First-principles data

Q: What does PET-OMAD-S (machine-learned potential) give for Cd5SSe5Zn (space group R3) (biaxially strained by +0.5% in the (0001) plane) (remark: without LO-TO splitting)?
A: The highest Γ-point phonon frequency is 269 cm^-1.

Q: What does DD-r²SCANH give for NaZr2N3 (space group P-3m1)?
A: The calculated energy band gap is 3.06 eV.

Q: What does PBEsol give for CaCl6MgTl2 (space group R-3)?
A: The ⟨ε_∞⟩ is 3.629, the isotropically averaged refractive index n(λ → ∞) is 1.905 and the birefringence (n_e − n_o) is -0.032.

Task: estimate the rMS-RPBEl result for CrNi5 (space group F-43m) (remark: not the ground state).
Answer: total magnetic moment per atom 1.09 μB/atom

Task: estimate the r²SCAN result for MoGe (space group P4/nmm) (remark: doubtful: the smearing may have much effect on the result; without LO-TO splitting).
Answer: highest Γ-point phonon frequency 251 cm^-1

Task: estimate the LDA result for CoTe (space group P63/mmc) (on the lattice of CrTe).
Answer: electronic density of states near the Fermi level (within about 0.2 eV) 1.356 states/eV per atom, average v_F 2.489 10⁵ m/s, spin polarisation of the electronic states near the Fermi level -48.13 % and highest spin moment of any atom 1.079 μB

Q: What does PBEsol give for ORb6Te2 (space group P-3m1)?
A: The mean atomic volume is 36.0 Å^3/atom.

Q: What does PET-OMAD-S (machine-learned potential) give for Mg5S4Se (space group I4/mmm)?
A: The mean atomic volume is 18.0 Å^3/atom.

Task: estimate the WC result for AgAl3Ge2Sc3 (space group P-62m).
Answer: electronic density of states near the Fermi level (within about 0.2 eV) 0.557 states/eV per atom

Task: estimate the LDA result for MgPt2Zn3 (space group P6/mmm).
Answer: electronic density of states near the Fermi level (within about 0.2 eV) 0.305 states/eV per atom, modulus of rigidity (Hill average) 52.66 GPa, Young's modulus (Voigt–Reuss–Hill average) 141.4 GPa, stiffness matrix element C11 195.5 GPa, stiffness matrix element C12 120.5 GPa and stiffness matrix element C13 104.1 GPa

Task: estimate the PET-OMAD-S (machine-learned potential) result for chalcopyrite AgAlSe2 (under uniaxial strain of -2% in the [100] direction).
Answer: strain energy 0.925 meV/atom and axial stress under uniaxial loading (tensile positive) -0.614 GPa

Task: estimate the r²SCAN result for BeCN2 (space group I-4m2) (under uniaxial strain of +2% in the [001] direction, other dimensions fixed).
Answer: average nearest-neighbour interatomic distance 1.363 Å, distance from carbon to the closest atom in its first coordination shell 1.227 Å and maximum first-shell C–neighbour separation r_max 1.227 Å

Task: estimate the PBEsol result for FrKBrCl (space group P2/m).
Answer: effective mass of electrons 0.36 m0

Q: What does PET-OMat-S (machine-learned potential) give for CdGe2MgP4 (space group I-4)?
A: The mean atomic volume is 22.8 Å^3/atom.

Task: estimate the HSE06 result for Ba4GeP (space group P4/mmm) (+1.8% shear deformation between [110] and [001]).
Answer: calculated energy band gap 0.00 eV

Task: estimate the HLE16 result for Ag2BaMgO8V2 (space group P-3).
Answer: ⟨ε_∞⟩ 3.483, isotropically averaged refractive index n(λ → ∞) 1.866 and birefringence (n_e − n_o) -0.033

Q: What does LDA give for BiCa4ITe2 (space group I4/mmm)?
A: The θ_D^el is 235.9 K.

Q: What does PET-OMAD-S (machine-learned potential) give for C2GaZnZr4 (space group P-6m2)?
A: The stiffness matrix element C44 is 51.66 GPa and the Poisson's ratio from the Hill-averaged bulk and shear moduli is 0.270.

Q: What does r²SCAN+D3(BJ)-ATM give for BrCs2IORb2 (space group I4mm)?
A: The formation energy is -1.70 eV atom⁻¹.

Task: estimate the r²SCAN result for InLu2N4Sc (space group P4/mmm).
Answer: formation energy -1.54 eV atom⁻¹

Task: estimate the r²SCAN result for Ti3C2Si (space group P63/mmc).
Answer: electronic density of states near the Fermi level (within about 0.4 eV) 0.303 states/eV per atom

Q: What does PBEsol give for Ba2IO6Tl (space group R-3)?
A: The effective mass of electrons is 0.60 m0.

Q: What does r²SCAN+D3(BJ) give for CsKCd2OSe2 (space group Cm)?
A: The static dielectric constant ε_0 is 10.5.

Q: What does PET-OMat-S (machine-learned potential) give for InNi6Sb (space group P-6m2)?
A: The lowest q = 0 optical phonon frequency ν_opt (minus sign if imaginary) is 87.09 cm^-1.

Task: estimate the PBEsol result for AlAs4B3 (space group R3m).
Answer: mean atomic volume 15.6 Å^3/atom

Task: estimate the PBEsol result for CaCo2GeP (space group I4mm).
Answer: formation energy -0.76 eV atom⁻¹

Task: estimate the PBEsol result for Ni2PdSc9 (space group Immm).
Answer: calculated energy band gap 0.00 eV

Q: What does LDA give for AuBaSbSr (space group F-43m)?
A: The mean atomic volume is 30.3 Å^3/atom.

Task: estimate the r²SCAN result for Ag3AuIn2 (space group Pm).
Answer: resistivity ρ at 300 K 12.2 micro-ohm cm

Task: estimate the r²SCAN result for Ta2TiW (space group P4/mmm) (remark: without LO-TO splitting).
Answer: highest Γ-point phonon frequency 236 cm^-1

Q: What does PBEsol give for NbPdPtRh (space group I-4m2)?
A: The lowest q = 0 optical phonon frequency ν_opt (minus sign if imaginary) is 136.1 cm^-1, the ab-plane electron-phonon resistivity at 300 K is 21.09 micro-ohm cm, the ρ_c (phonon-limited, 300 K) is 17.86 micro-ohm cm, the λ_e-ph is 0.358 and the electron MFP at 300 K is 7.301 nm.

Task: estimate the PBEsol result for Y3Sc3RhSi2 (space group P-62m) (remark: without LO-TO splitting).
Answer: highest Γ-point phonon frequency 261 cm^-1